DFT results

Within PBEsol, a neutral Sb-on-Au antisite (next to 5 Sb and 1 Sn) in Au3SnSb2 [I4/mmm] (30-atom cell) is found to have a density of states within about 0.4 eV of the Fermi energy of 0.437 states/eV per atom. The (010) surface of Hg3SSe2 [Cc] (6.4 Å film) was studied in r2SCAN, where its surface formation energy equals 0.2 J m⁻². A Fe dopant on a Co site (FeCo) in Co1 F6 Mg1 Tl2 [#225] (1 in 4) was studied in HSE06, where its net μ$_{spin}$ per cell equals 13 μ_B and its highest spin magnetic moment among all atomic sites equals 3.737 μ_B. Within LDA (VWN), Ir1 Mg6 Zn1 [#139] is found to have a density of states within about 0.4 eV of the Fermi energy of 0.333 states/eV per atom. Within HSE06, the (110) surface plane of N5 Ti2 V1 Zr2 [#107] (6.5 Å film) is found to have a work function of 2.4 eV. Be substituting for Mg in MgCd3S4 [P3m1] (1 in 4) was studied in HSE06 (remark: doubtful: it includes the strain energy of another functional's geometry), where its substitutional energy equals 1.6 eV. A Ti dopant on a Cu site (TiCu) in Cu2 Mg1 S4 Si1 [#31] (1 in 8) was studied in optB88-vdW, where its net μ$_{spin}$ per cell equals 2.999 μ_B and its highest spin magnetic moment among all atomic sites equals 2.061 μ_B. A neutral F vacancy defect (Va$_{\mathrm{F}}$) (site 1 of 2) in Ba1 F6 In1 V1 [#156] (27-atom cell, from the pure elements) was studied in PBEsol, where its energy of formation equals 4.9 eV. Within PBEsol, a (110) film of Hf2Pt3Pd (about 7 Å thick, with Rh for the outermost Pd) is found to have a work function of 4.6 eV. As1 Sb1 Sr3 [#59] was studied in r2SCAN, where its Debye temperature Θ$_{D}$ from the average sound velocity equals 223.4 K. Within r2SCAN, a neutral Zn vacancy in Ti3ZnN2 [P63/mmc] (48-atom cell) is found to have an avg. 1NN radial relaxation around the defect (+ outward, − inward) of -0.019 angstrom and a max. displacement of host atoms of 0.051 angstrom. A neutral Sn-on-Si antisite defect (SnSi) in Ge1 Si1 Sn1 [#164] (24-atom cell) was studied in HSE06, where its density of states within about 0.4 eV of the Fermi energy equals 0.150 states/eV per atom. Within EAM (force field), Au2 W1 [#63] is found to have a mean atomic volume of 18 Å³ per atom. Cs1 Li1 O4 Se1 [#216] was studied in AFQMC, where its cohesive energy E$_{c}$ equals 3.898 eV atom⁻¹. Within rev-vdW-DF2, a two-dimensional (2D) nanosheet of Hf2 S3 Se5 Ta2 [#6] (1 layer) is found to have a calculated bandgap of 0.0 eV. Within RS-DDH, Ag1 Cd1 Li1 Se4 Si1 [#82] is found to have an E$_{onset}$ (α = 10 μm⁻¹) of 3.266 eV, a reflectivity R(λ = 589 nm) of 19.65 %, a refractive index at 589 nm of 2.593, an optical extinction coefficient at a wavelength of 589 nm of 0.002, a refractive index at 193 nm of 2.236 and an optical extinction coefficient at a wavelength of 193 nm of 1.429. Y substituting for Hf in HfCrSi [Pnma] (1 in 8) was studied in r2SCAN, where its substitutional energy equals 1.1 eV. Within LDA, the (100) surface plane of As5 Ga6 P1 [#5] (6.0 Å film) (remark: doubtful: it includes the strain energy of another functional's geometry) is found to have a surface formation energy of 0.9 J m⁻². Within HSE06, a neutral interstitial N atom (N$_{\mathrm{i}}$) in Al3 La1 Mn1 [#221] (40-atom cell, from the pure elements) (remark: doubtful: it includes the strain energy of another functional's geometry) is found to have an energy of formation of -0.4 eV. The (110) surface plane of Al1 Co1 Ti1 V1 [#216] (8.4 Å film) was studied in PBEsol, where its net magnetization equals 0.7 Bohr magnetons per atom. Within OFR2, F substituting for N in rock-salt CrN [Fm-3m] (1 in 16) (remark: not the ground state; doubtful: it includes the strain energy of another functional's geometry) is found to have a substitutional energy of -1.4 eV. A Sb dopant on a Sn site (SbSn) in Sn1 Ti2 [#194] (1 in 12) was studied in PBEsol, where its substitutional energy equals -0.1 eV. Within AM05, a neutral vanadium-on-Ru antisite defect (site 1 of 2) in Ru6 V1 W1 [#187] (24-atom cell) is found to have a density of states within about 0.4 eV of the Fermi energy of 1.019 states/eV per atom. The (100) surface plane of Ca1 Ni1 Si3 [#107] (4.0 Å film) was studied in HSE12s, where its work function equals 4.2 eV.